First-principles data

At the a collision-limit estimate on CCSD(T)//PBE0-D3(BJ) level, the gas-phase reaction [InH3]2 → 2 InH3 (remark: not checked against measurements) shows a log10 of an upper bound on the high-pressure rate constant in s⁻¹ (200 °C) of 5.8, a log10 of an upper bound on the high-pressure rate constant in s⁻¹ (300 °C) of 7.6 and a log10 of an upper bound on the high-pressure rate constant in s⁻¹ (400 °C) of 8.9.

According to a collision-limit estimate on CCSD(T)//PBE0-D3(BJ), the gas-phase reaction LaCp2(tBu) → LaCp2 + tBu (remark: not checked against measurements; a large T1 diagnostic) has a log10 of an upper bound on the high-pressure rate constant in s⁻¹ (200 °C) of -6.7, a log10 of an upper bound on the high-pressure rate constant in s⁻¹ (300 °C) of -2.1 and a log10 of an upper bound on the high-pressure rate constant in s⁻¹ (400 °C) of 1.2.

According to a collision-limit estimate on PBE0-D3(BJ), the gas-phase reaction W(NH2)5 → W(NH2)4 + NH2 (remark: not checked against measurements; a ground state's spin is unsure) has a log10 of an upper bound on the high-pressure rate constant in s⁻¹ (200 °C) of -19.0, a log10 of an upper bound on the high-pressure rate constant in s⁻¹ (300 °C) of -12.7 and a log10 of an upper bound on the high-pressure rate constant in s⁻¹ (400 °C) of -8.3.

At the a collision-limit estimate on ωB97M(2)//PBE0-D3(BJ) level, the gas-phase reaction GaCl2(OiPr) → GaCl2 + OiPr (remark: not checked against measurements) shows a log10 of an upper bound on the high-pressure rate constant in s⁻¹ (200 °C) of -22.0, a log10 of an upper bound on the high-pressure rate constant in s⁻¹ (300 °C) of -14.8 and a log10 of an upper bound on the high-pressure rate constant in s⁻¹ (400 °C) of -9.7.